According to LDA, Ba2AgSb (space group Fm-3m) has a lowest optical phonon at the zone centre (negative if imaginary) of 57.31 cm⁻¹.

According to MACE-MPA-0 (machine-learned potential), Li4CSe6O (space group P31m) (remark: doubtful: it relaxed to a cell whose proportions differ from the given one's by over 8%) has a volume of 18.8 Å³ per atom.

At the PBE+D3(BJ) level, In$_{2}$TeSe (space group Cm) (Cm configuration, 41% heteroatomic pairs) shows a calculated band gap of 0.18 eV.

At the PBE+D3(BJ) level, InBN$_{2}$ (space group R3) shows a volume of 12.4 Å³ per atom.

At the PBEsol level, MoReTe$_{4}$ (space group P-6m2) shows a density of states within about 0.2 eV of the Fermi level of 0.585 states/eV per atom, a spin polarisation near the Fermi level of 22.24 % and a largest spin moment on one atom of 0.431 μB.

According to MACE-MPA-0 (machine-learned potential), Pb$_{2}$FeBiO$_{6}$ (space group Fm-3m) (external pressure of 2.5 GPa) (remark: not the ground state) has a volume of 13.9 Å³ per atom.

According to PBEsol+D3(BJ), CuHP$_{2}$O$_{6}$ (space group R32) has a calculated band gap of 0.00 eV.

According to PBE, Hf$_{2}$NbTi$_{2}$C$_{5}$ (space group R3m) (+0.75% (0001) biaxial strain) has a strain normal to the (0001) plane of -0.410 %.

At the PBE level, Cd$_{2}$ZnSeTe$_{2}$ (space group Imm2) (+3% biaxial (100) strain at constant perpendicular cell length) (remark: doubtful: the gap is so narrow that the bands may be inverted) shows an electron effective mass of 0.04 electron masses.

According to LDA, ordered In0.5Ga0.5AlSe3 (space group Cm) (+1.2% (001) biaxial strain) (remark: doubtful) has a hole mass (harmonic mean over directions) of 0.685 m_e.

At the optB88-vdW level, tungsten diphosphide (space group C2/m) (+3% axial strain along [001] at fixed cross-section) shows a density of states within about 0.2 eV of the Fermi level of 0.254 states/eV per atom.

At the r2SCAN+D3(BJ)-ATM level, Ca2H3NO6 (space group P-62m) shows a volume of 9.5 Å³ per atom.